Within TM, AlHgCdCuSe4 (#82) is found to have a ΔE_mix vs. I-4 CuHg2AlSe4 and I-4 CuCd2AlSe4 of -0.041 meV atom⁻¹.